Calculated properties

gas-phase dissociative ionization e⁻ + BEt2Cl → BEtCl + C2H5⁺ + 2 e⁻ by r2SCAN-D4//ωB97X-D3(BJ) (remark: not checked against measurements) → thermochemical threshold at 0 K 12.23 eV
electron-impact dissociative attachment of SiH₃(NC₄H₈) gas forming SiH₂(NC₄H₈) and H⁻, ligand: pyrrolidino by ωB97M-V//ωB97X-D3(BJ) (remark: not checked against measurements) → thermochemical threshold at 0 K 3.03 eV
La/Sc co-doped Hf₀.₅Zr₀.₅O₂ (3.12/3.12 cat.%, antipolar o-phase, Pbca) with 1.56% of its O sites vacant for charge balance, stress-free, Hf₁₅Zr₁₅LaScO₆₃ SQS supercell, one configuration by r2SCAN+rVV10 → effective coordination number around Sc 6.7, mean Sc bond length 2.168 angstrom, effective coordination number around O 3.4, mean O bond length 2.139 angstrom
a bilayer of WSSe (Se-W-S from the bottom) on MoSe2 in AbA CbC stacking, sites lettered from the bottom, anions in capitals, strained to a common lattice by rev-vdW-DF2 (remark: not checked against measurements) → valence band maximum with respect to the top-surface vacuum level -5.922 eV, vacuum-aligned CBM (top-side vacuum reference) -4.710 eV